Calculations on SrNiCuAu in Pm (-0.5% biaxial strain in the (100) plane) with PBEsol yield a density of states within about 0.2 eV of the Fermi energy of 0.466 states/eV per atom, an energy difference ΔE with respect to the unstrained lattice of 0.401 meV atom⁻¹ and a mean in-plane stress σ_∥ (positive = tensile) of -0.568 GPa.

Calculations on PtSnS2Te2 in P2/m (-1.2% biaxial strain in the (001) plane) with SCAN yield a density of states within about 0.2 eV of the Fermi energy of 0.184 states/eV per atom.

Calculations on SnInAg in C2/m (-2% uniaxial strain along [001]) with r2SCAN+SOC yield a density of states within about 0.2 eV of the Fermi energy of 0.441 states/eV per atom.

With LDA, we obtain for alpha-WC (-1.5% biaxial strain in the (11-20) plane) a density of states within about 0.2 eV of the Fermi energy of 0.152 states/eV per atom, a Fermi velocity averaged over the Fermi surface of 5.646 10⁵ m/s, an energy difference ΔE with respect to the unstrained lattice of 13.32 meV atom⁻¹ and a mean in-plane stress σ_∥ (positive = tensile) of -14.46 GPa.

Calculations on Pd2Cu2Sn in C2/m with MS-B86bl yield a density of states within about 0.2 eV of the Fermi energy of 0.384 states/eV per atom.

Calculations on Ni5CoFeMn in Amm2 with r2SCAN+rVV10 yield a density of states within about 0.2 eV of the Fermi energy of 0.522 states/eV per atom, a spin polarisation of the electronic states near the Fermi level of -46.67 % and a highest spin moment of any atom of 3.545 μ_B.

Calculations on LuScSi in I4/mmm with BEEF-vdW (remark: doubtful: the average over energy may be far from the value at the Fermi level itself, and can even change the other way) yield a density of states within about 0.2 eV of the Fermi energy of 1.170 states/eV per atom.

Calculations on In2B2Sb3As in P3m1 with vdW-DF-cx yield a density of states within about 0.2 eV of the Fermi energy of 0.188 states/eV per atom.

With r2SCAN, we obtain for Hf2SnO in Fdd2 (at 2 GPa) a density of states within about 0.2 eV of the Fermi energy of 0.232 states/eV per atom.

Calculations on MoP2 in C2/m with HSE06 yield a density of states within about 0.2 eV of the Fermi energy of 0.142 states/eV per atom.

With r2SCAN, we obtain for IrHf3 in Pm-3n a density of states within about 0.2 eV of the Fermi energy of 1.099 states/eV per atom.

With r2SCAN-L, we obtain for WRu4Al3 in I4/mmm a density of states within about 0.2 eV of the Fermi energy of 0.318 states/eV per atom.

Calculations on Cu3Ir2Ni in Pmmm with PBEsol yield a density of states within about 0.2 eV of the Fermi energy of 0.983 states/eV per atom, a polycrystalline shear modulus in the Voigt-Reuss-Hill approximation of 84.03 GPa, a Hill-averaged Young's modulus of 225.4 GPa, a ν_H of 0.341, a longitudinal wave velocity of the polycrystalline aggregate of 4.928 km s⁻¹ and a polycrystalline shear wave velocity of 2.419 km s⁻¹.

Calculations on InCoRe in I4mm (on the lattice of MnCoIn) with HISS yield a density of states within about 0.2 eV of the Fermi energy of 0.734 states/eV per atom and a Fermi velocity averaged over the Fermi surface of 3.717 10⁵ m/s.

With TM, we obtain for Mo4Ta3Nb2 in P-3m1 (on the lattice of Nb2W3Mo4) a density of states within about 0.2 eV of the Fermi energy of 0.700 states/eV per atom.

Calculations on Ga2Pt2ScAl in P-3m1 (on the lattice of MgScPt2Ga2) with r2SCAN yield a density of states within about 0.2 eV of the Fermi energy of 0.392 states/eV per atom.

With r2SCAN, we obtain for Hf2NiSi2 in C2/m a density of states within about 0.2 eV of the Fermi energy of 0.512 states/eV per atom.

Calculations on FeRh2Nb in P4/mmm with HSE06 yield a density of states within about 0.2 eV of the Fermi energy of 0.477 states/eV per atom, a spin polarisation of the electronic states near the Fermi level of -39.30 % and a highest spin moment of any atom of 3.390 μ_B.

With vdW-DF-cx, we obtain for WZrS4 in P2/m a density of states within about 0.2 eV of the Fermi energy of 0.514 states/eV per atom.

With PBEsol, we obtain for PbMn3 in P63/mmc (at 2 GPa) a density of states within about 0.2 eV of the Fermi energy of 1.354 states/eV per atom, a spin polarisation of the electronic states near the Fermi level of 40.87 %, a polycrystalline shear modulus in the Voigt-Reuss-Hill approximation of 61.83 GPa, a Hill-averaged Young's modulus of 162.3 GPa, a second-order elastic constant C11 of 208.7 GPa and a second-order elastic constant C12 of 98.99 GPa.

Calculations on AlGaRh2V2 in P-6m2 with HSE06 yield a density of states within about 0.2 eV of the Fermi energy of 0.312 states/eV per atom.

Calculations on RhTi in P4/mmm (+3% shear strain between [100] and [001]) with HSE06 yield a density of states within about 0.2 eV of the Fermi energy of 0.748 states/eV per atom.

With HSE06, we obtain for Fe7Mn in Im-3m a density of states within about 0.2 eV of the Fermi energy of 0.443 states/eV per atom, a spin polarisation of the electronic states near the Fermi level of -51.64 % and a highest spin moment of any atom of 3.931 μ_B.

Calculations on CuPt6Zr in P4/mmm with PBEsol+SOC yield a density of states within about 0.2 eV of the Fermi energy of 0.883 states/eV per atom.